DFT-PBEsol predicts that Cd2ZnS2Te (Cm) has an average volume per atom of 25.4 Å^3/atom.